Computed values

[a collision-limit estimate on PBE0-D3(BJ) with Lindemann falloff] gas-phase reaction AlI3 → AlI2 + I (remark: not checked against measurements): decadic logarithm of the maximum rate coefficient in s⁻¹ at 300 °C in 100 Pa of N₂ = -15.2
[r2SCAN] amorphous InGaZnO₄, O atom (bonded to 2 In, 1 Ga and 1 Zn; 2.99 Å from the defect) at an O vacancy holding one H (charge -1; as H on metal; the missing O was bonded to 1 In, 1 Ga and 1 Zn; nearest metals Ga at 1.4 Å, In at 1.7 Å, Zn at 2.2 Å, Zn at 3.3 Å and In at 3.5 Å) (remark: not checked against measurements; a learned potential made the glass; metals trap two of the electrons, and in HSE06 such forms are almost never as stable as charge +1; without the cell's charged background, about 0.2 eV higher per unit of positive charge; with the core hole its sign may differ): O 1s BE shift (initial state only) vs. mean O BE of the defect-free film = 0.27 eV, O 1s BE shift (initial state only, same atom, defective minus pristine) = 0.08 eV
[r2SCAN ΔSCF on r2SCAN+rVV10 geometries] uncovered (111) face of rhodium, O atom (bonded to H and O, and to Rh of the surface) of intact adsorbed H2O2, areal coverage of 1.01 per square nanometer (remark: at best metastable, as a reacted form is lower): O 1s binding energy (referenced to the Fermi level, calibrated to one measured line) = 533.10 eV
[PBE0-D3(BJ)//ωB97X-D3(BJ)] gas-phase dissociation PCl2(OtBu) → PCl2 + OtBu (remark: not checked against measurements): bond strength (BDE, 0 K) = 3.49 eV
[PBEsol + Boltzmann transport with a constant mean free path] BaGa₄ (I4/mmm), geometry optimized at the r²SCAN level (remark: not checked against measurements): transverse orbital magnetoresistance Δρ/ρ at Bλ = 100 T nm (averaged over three axes) = 4.6 %, transverse orbital magnetoresistance Δρ/ρ at Bλ = 1000 T nm (averaged over three axes) = 75 %, longitudinal orbital magnetoresistance Δρ/ρ at Bℓ = 100 T nm, averaged over three axes = 2.6 %, longitudinal orbital magnetoresistance Δρ/ρ at Bℓ = 1000 T nm, averaged over three axes = 31 %
[r2SCAN+rVV10] t-ZrO₂ (space group P42/nmc) co-doped with 3.12% La and 3.12% Al on cation sites plus 1.56% compensating V_O per O site, relaxed lattice parameters and positions (zero stress), one Zr₃₀LaAlO₆₃ SQS, no configurational averaging (remark: not checked against measurements): shortest pseudocubic lattice parameter = 5.095 Å, intermediate pseudocubic lattice parameter = 5.100 Å, long-axis lattice parameter of the pseudocubic cell = 5.195 Å
[transition-state theory on optB88-vdW//r2SCAN+rVV10] clean (100) surface of TiN, reaction [CH3O]* + Ru(dmbd)(CO)3 → [CH3O]Ru(dmbd)(CO)2* + CO (Ru(dmbd)(CO)3 = tricarbonyl(2,3-dimethylbutadiene)ruthenium) at a full inhibitor layer of trimethoxy(propyl)silane (bound by Si(nPr)(OMe)3 → SiC5H13O2* + CH3O*; 1.7 per nm²), supercell area 1.78 nm², p_gas = 10 Pa (remark: not checked against measurements; its electronic state is in doubt; with estimated vibrations): kB T² d ln k/dT for the reaction from the adsorbed state at 250 °C = 2.37 eV, log k (base 10, k in s⁻¹) for the surface reaction from the adsorbed state at 250 °C = -11.0
[r2SCAN with semicore states] amorphous InGaZnO_x (In/Ga/Zn molar ratio 2/2/1), O atom (bonded to 2 In and 1 Zn at 1.89 to 2.06 Å), undefected host, quenched structure no. 6 (remark: such values missed their lab check; a learned potential made the glass): oxygen-17 quadrupolar coupling C_Q = 5.44 MHz
[r2SCAN] F_O in amorphous In-Ga-Zn-O (In:Ga:Zn = 5:1:6), charge +1, as a fluoride ion, with F bonded to In at 2.13 Å, Zn at 2.24 Å, In at 2.26 Å (remark: a learned potential made the glass): highest harmonic wavenumber of the defect with the host atoms frozen = 432 cm-1, Bader charge of that F = -0.80 e
[r2SCAN] TiSi2 (Fddd), (001) surface, C54 structure, axes b < a < c, 17.0 Å slab, relaxed in the 1×1 cell, cut between atomic planes 2.13 Å apart, with Ti and Si outermost on both sides, for the Ti atom 2.09 Å below the outermost atom: z − z_bulk (z along the outward surface normal) = 0.03 Å, in-plane displacement from the bulk position = 0.00 Å, q_Bader = 1.22 e, shortest Ti-Si interatomic distance = 2.558 Å
[r2SCAN ΔSCF on r2SCAN+rVV10 geometries] clean α-Al₂O₃(0001) slab, surface Al atom (bonded to 6 O; 0.7 Å below the adsorbate-free surface's top heavy atom) beside reacted SiCl4 (split into Cl3Si (on Al and O) and Cl (on Al)), areal coverage of 0.73 per square nanometer (remark: its lab check passed, but had no case like this; its calibration, in a metal, may not carry over; other products may be lower): BE(Al 2p3/2) relative to E_vac of the surface prior to adsorption (single-line experimental calibration) = 78.86 eV
[r2SCAN with spin–orbit coupling + Boltzmann transport with a constant mean free path] Pd5TlP (P4/mmm), r2SCAN structure (remark: the same calculation in r2SCAN missed its lab check; the mean Hall coefficient's sign depends on the scattering that is assumed): normal Hall coefficient at 295 K (low field along a, negative for n-type conduction) = -3.76 ×10⁻¹⁰ m³/C, normal Hall coefficient at 295 K in a weak magnetic field parallel to c (negative for n-type conduction) = 4.97 ×10⁻¹⁰ m³/C, 295 K ordinary Hall coeff. (low field, avg. over directions, − for electrons, + for holes) = -0.850 ×10⁻¹⁰ m³/C